CoIr3 (space group P4/mmm); r2SCAN meta-GGA; density of states within about 0.4 eV of the Fermi level: 1.056 states/eV per atom; highest zone-centre vibration of the computed cell: 228.3 cm⁻¹; largest spin moment on one atom: 1.951 μB
Ta2CrMnCo2 (space group C2/m); DFT (PBEsol); density of states within about 0.4 eV of the Fermi level: 1.220 states/eV per atom; spin polarisation near the Fermi level: -3.12 %; shear modulus (Hill average): 121.3 GPa; Young's modulus (Hill average): 315.2 GPa; highest zone-centre vibration of the computed cell: 339.1 cm⁻¹; largest spin moment on one atom: 0.503 μB
HfZrMo3Cr (space group R3m); HSEsol+SOC; density of states within about 0.4 eV of the Fermi level: 0.451 states/eV per atom; energy of mixing from Hf2Mo3Cr and Zr2Mo3Cr in the R-3m structure: -0.626 meV/atom
Ca4YScSe6 (space group C2/m); r2SCAN+SOC; density of states within about 0.4 eV of the Fermi level: 0.379 states/eV per atom
MgMnPt2 (space group Pmmm), ε_[110] = +2.25%, uniaxial; OFR2; density of states within about 0.4 eV of the Fermi level: 0.327 states/eV per atom; largest spin moment on one atom: 3.981 μB
Hf5S3Se5Te2 (space group P3m1), +1.5% biaxial strain in the (0001) plane; DFT-LDA; density of states within about 0.4 eV of the Fermi level: 0.213 states/eV per atom
La5YAu4Zn2 (space group I4mm); DFT-LDA; density of states within about 0.4 eV of the Fermi level: 0.924 states/eV per atom
W5MoN6 (space group P3m1); DFT (PBEsol); density of states within about 0.4 eV of the Fermi level: 0.665 states/eV per atom; shear modulus (Hill average): 73.42 GPa; Young's modulus (Hill average): 204.3 GPa; elastic constant C11: 372.4 GPa; elastic constant C12: 237.9 GPa; elastic constant C13: 258.9 GPa
MnOsSi4 (space group P4/mmm); HSE06 hybrid DFT; density of states within about 0.4 eV of the Fermi level: 0.233 states/eV per atom
Ni2PdSn (space group P4/mmm); DFT-LDA (remark: doubtful: the average over energy may be far from the value at the Fermi level itself, and can even change the other way); density of states within about 0.4 eV of the Fermi level: 0.709 states/eV per atom
YGe2 (space group Fddd); BEEF-vdW; density of states within about 0.4 eV of the Fermi level: 0.373 states/eV per atom
A15 Ta3Sn; mBEEF; density of states within about 0.4 eV of the Fermi level: 0.988 states/eV per atom
Sr2Au4ZnAgAl4 (space group C2/m), under an applied pressure of 1 GPa; HSE06 hybrid DFT; density of states within about 0.4 eV of the Fermi level: 0.278 states/eV per atom
LaAu2Zn2 (space group Fmmm); OFR2; density of states within about 0.4 eV of the Fermi level: 0.575 states/eV per atom
V2Sn3S7Se3 (space group P3m1); TASK; density of states within about 0.4 eV of the Fermi level: 0.346 states/eV per atom; spin polarisation near the Fermi level: 81.14 %; largest spin moment on one atom: 1.764 μB
ScZrAg4 (space group P4/mmm); rVV10; density of states within about 0.4 eV of the Fermi level: 0.515 states/eV per atom
Ta8Co3Si (space group P422); r2SCAN meta-GGA; density of states within about 0.4 eV of the Fermi level: 0.851 states/eV per atom; highest zone-centre vibration of the computed cell: 406.5 cm⁻¹; energy of mixing from Ta2Si and Ta2Co in the I4/mcm structure: -10.19 meV/atom
SrInSn4 (space group C2/m); r2SCAN meta-GGA; density of states within about 0.4 eV of the Fermi level: 0.394 states/eV per atom
layered LiMoO2 (space group R-3m); r2SCAN meta-GGA; density of states within about 0.4 eV of the Fermi level: 0.238 states/eV per atom
Ti4STe7 (space group P3m1), on the lattice of Mo4STe7; BEEF-vdW; density of states within about 0.4 eV of the Fermi level: 0.820 states/eV per atom
HfTaGe (space group P4/nmm); DFT-LDA; density of states within about 0.4 eV of the Fermi level: 0.394 states/eV per atom
ordered W0.5Mo0.5Al5 (space group P312); r2SCAN meta-GGA; density of states within about 0.4 eV of the Fermi level: 0.168 states/eV per atom
D019 MoRh3 (space group P63/mmc); rSCAN; density of states within about 0.4 eV of the Fermi level: 0.803 states/eV per atom
ordered Hf0.5Zr1.5ZnN (space group Cm); r2SCAN meta-GGA; density of states within about 0.4 eV of the Fermi level: 0.408 states/eV per atom; highest zone-centre vibration of the computed cell: 545.5 cm⁻¹; energy of mixing from Hf2ZnN and Zr2ZnN in the R-3m structure: -5.572 meV/atom